With r2SCAN+rVV10, we obtain for LiBa<sub>2</sub>Cu (P6<sub>3</sub>/mmc) a ρ of 3.69 g/cm3, a decomposition energy (negative if stable) of 71 meV per atom, a cohesive energy of the solid of 2.48 eV atom⁻¹ and a density of states at the Fermi energy of 0.48 per eV per atom.

With DFT (r2SCAN), we obtain for CuMn<sub>2</sub>O<sub>4</sub> (I4<sub>1</sub>/amd) a ρ of 5.50 g/cm3, a decomposition energy (negative if stable) of 28 meV per atom, a cohesive energy of the solid of 4.81 eV atom⁻¹ and a density of states at the Fermi energy of 0.47 per eV per atom. Experimentally, CuMn2O4 (Fd-3m) has a density of 5270 kg/m³.

Calculations on Na<sub>2</sub>PdF<sub>4</sub> (P2<sub>1</sub>/c) with r2SCAN+rVV10 yield a ρ of 4.14 g/cm3, a decomposition energy (negative if stable) of -28 meV per atom and a cohesive energy of the solid of 3.82 eV atom⁻¹.

Calculations on Zr4RuTe4 (I4/m) with DFT (r2SCAN) yield a ρ of 7.29 g/cm3, a decomposition energy (negative if stable) of 130 meV per atom, a cohesive energy of the solid of 5.11 eV atom⁻¹ and a density of states at the Fermi energy of 0.48 per eV per atom.

Calculations on Ir2SnSb (P-6m2) with r2SCAN+rVV10 yield a ρ of 13.48 g/cm3, a decomposition energy (negative if stable) of 28 meV per atom, a cohesive energy of the solid of 5.62 eV atom⁻¹ and a density of states at the Fermi energy of 0.40 per eV per atom.

With DFT (r2SCAN), we obtain for ScHf<sub>3</sub>N<sub>4</sub> (Cmmm) a ρ of 11.48 g/cm3, a decomposition energy (negative if stable) of 8 meV per atom, a cohesive energy of the solid of 7.29 eV atom⁻¹ and a density of states at the Fermi energy of 0.27 per eV per atom.

With optB88-vdW, we obtain for SnTe<sub>2</sub> (P-3m1) a ρ of 6.47 g/cm3, a decomposition energy (negative if stable) of 79 meV per atom and a density of states at the Fermi energy of 0.58 per eV per atom.

Calculations on Cd<sub>2</sub>V<sub>2</sub>O<sub>7</sub> (Fd-3m) with DFT (r2SCAN) yield a ρ of 5.96 g/cm3, a decomposition energy (negative if stable) of 108 meV per atom and a cohesive energy of the solid of 4.92 eV atom⁻¹.

Calculations on Ca<sub>16</sub>CrMo<sub>15</sub>O<sub>48</sub> (P-1) with r2SCAN+U yield a ρ of 5.05 g/cm3 and a decomposition energy (negative if stable) of 5 meV per atom.

Calculations on CaCu<sub>2</sub>Al (R-3m) with DFT (r2SCAN) yield a ρ of 4.76 g/cm3, a decomposition energy (negative if stable) of 37 meV per atom, a cohesive energy of the solid of 3.61 eV atom⁻¹ and a density of states at the Fermi energy of 0.49 per eV per atom.

With r2SCAN+U, we obtain for Cu<sub>16</sub>Mg<sub>7</sub>FeO<sub>32</sub> (C2) a ρ of 4.66 g/cm3, a decomposition energy (negative if stable) of 110 meV per atom and a density of states at the Fermi energy of 0.08 per eV per atom.

With DFT (r2SCAN), we obtain for antiperovskite Ca<sub>3</sub>SbN a ρ of 3.74 g/cm3, a decomposition energy (negative if stable) of -130 meV per atom and a cohesive energy of the solid of 4.02 eV atom⁻¹.

With DFT (r2SCAN), we obtain for IrGa<sub>3</sub> (P4<sub>2</sub>/mnm) a ρ of 9.49 g/cm3, a decomposition energy (negative if stable) of 31 meV per atom and a cohesive energy of the solid of 4.29 eV atom⁻¹.

Calculations on Mg8ZrSn7As16 (I-4) with HSEsol yield a ρ of 4.44 g/cm3 and a decomposition energy (negative if stable) of 61 meV per atom.

With DFT (r2SCAN), we obtain for FeCo<sub>4</sub>Ni<sub>4</sub> (I4/mmm) a ρ of 9.05 g/cm3, a decomposition energy (negative if stable) of 51 meV per atom, a cohesive energy of the solid of 4.70 eV atom⁻¹ and a density of states at the Fermi energy of 0.96 per eV per atom.

Calculations on CdSiN<sub>2</sub> (I-42d) with r2SCAN+rVV10 yield a ρ of 5.99 g/cm3, a decomposition energy (negative if stable) of 5 meV per atom and a cohesive energy of the solid of 4.72 eV atom⁻¹.